First-principles data

With PBE, we obtain for the (010) ordered NiGe0.5Si0.5 surface in Pmc21 (11.2 Å film) an E_vac − EF of 4.46 eV.

Calculations on neutral Sn on the Si site (Sn_Si) in ordered Sn0.5Si0.5O2 in P21 (24-atom cell) with PBE yield a calculated widest DOS gap near the Fermi level EF of 2.361 eV and a calculated gap between the highest occupied and lowest unoccupied levels of 2.361 eV.

Calculations on BiSbAs2SeTe5 in Cm with LDA (remark: doubtful: it includes the strain energy of another functional's geometry) yield a formation energy referenced to the Cm phases of BiSb3SeTe5 and BiAs3SeTe5 of 20.27 meV atom⁻¹.

Calculations on Al2InGa9N12 in P31m with PBEsol yield an atomic volume of 11.5 Å³/atom.

With HSE06@PBE, we obtain for Sn2CSi9 in P3 a calculated bandgap energy of 0.61 eV.

Calculations on the (11-20) HfTiC surface in R3m (6.3 Å film) with PBEsol yield a density of states within about 0.2 eV of the Fermi energy of 0.975 states/eV per atom.

With PBEsol, we obtain for Sr2AlGaGe2 in Pmm2 a density of states within about 0.4 eV of the Fermi energy of 0.408 states/eV per atom and a formation energy referenced to the P-6m2 phases of SrAlGe and SrGaGe of 1.220 meV atom⁻¹.

With r²SCAN+SOC, we obtain for Sb substituting for Ge (site 3 of 3) in SnSi5Ge6 in P31m (1 in 18) (remark: doubtful: it includes the strain energy of another functional's geometry) a substitution energy E_sub of 0.88 eV.

With LDA, we obtain for As substituting for Se in Hf3S4Se2 in P-3m1 (1 in 8) (remark: doubtful: it includes the strain energy of another functional's geometry) a substitution energy E_sub of 2.08 eV.

With PBE, we obtain for BaAl2P2 in P63/mmc a cell length a of 3.975 Å and a c-axis length of 17.92 Å.

Calculations on Mg2Pt3O8 in R-3m with PBE yield a directional harmonic mean hole mass ⟨1/mh*⟩⁻¹ of 1.905 m₀.

With LAK, we obtain for ordered Hf0.5Zr0.5Se2 in I-4m2 (remark: doubtful: it includes the strain energy of another functional's geometry) a formation enthalpy of -1.30 eV per atom.

With PBE, we obtain for the (10-10) Hf2ZrC3 surface in P-3m1 (11.3 Å film) a density of states within about 0.2 eV of the Fermi energy of 0.490 states/eV per atom.

With PBEsol, we obtain for the (010) ordered Zr0.5Ti0.5Si surface in Pmc21 (10.3 Å film) a ⟨dNN⟩ of 2.507 Å, a height difference between the highest and lowest nuclei in the film of 9.259 Å and a separation of the closest pair of atoms of 2.375 Å.

With MACE-MPA-0+D3(BJ) (machine-learned potential), we obtain for a neutral O interstitial defect (O_i) in ZnGeN2 in R3m (under -0.8% of biaxial strain in the (0001) plane (on the ordered crystal's own axes), 28-atom cell, from the pure elements) an E_form of 0.95 eV.

With WC, we obtain for the (010) Ti3CoPd2Ge3 surface in Amm2 (17.2 Å film) a density of states within about 0.2 eV of the Fermi energy of 0.755 states/eV per atom.

With r²SCAN, we obtain for a (001) slab of MgMnGe (about 13 Å thick, with Cd for the outermost Mg) a magnetic moment per atom of 0.87 μ_B/atom.

Calculations on TiIrO4 in Cmmm with SevenNet-l3i5 (machine-learned potential) yield an atomic volume of 10.9 Å³/atom.

With r²SCAN, we obtain for CoNiCuPd in Pmm2 a density of states within about 0.4 eV of the Fermi energy of 0.870 states/eV per atom, a spin polarisation in the vicinity of the Fermi level of -65.60 %, a maximum local spin moment of 2.075 μ_B and a formation energy referenced to the Pmm2 phases of CoNiCu2 and CoNiPd2 of -22.57 meV atom⁻¹.

With HSE06, we obtain for the (11-20) surface of Al2NP in R3m (10.3 Å film) a calculated bandgap energy of 1.57 eV.

With r²SCAN, we obtain for a neutral Ga vacancy (site 4 of 4) in Ga6SbBi5 in Pmm2 (24-atom cell) a density of states within about 0.4 eV of the Fermi energy of 0.339 states/eV per atom.

With PBEsol+D3(BJ), we obtain for the (11-20) ordered Zn0.5Hg0.5Te surface in R3m (11.3 Å film) (remark: doubtful: it includes the strain energy of another functional's geometry) a surface energy γ of 0.49 J/m2.

Calculations on the (11-20) InAuSb2 surface in P3m1 (6.4 Å film) with PBE yield an ionization energy of 4.56 eV.

With PBEsol, we obtain for Ba2Sr2IrRhO8 in Amm2 a calculated bandgap energy of 0.00 eV.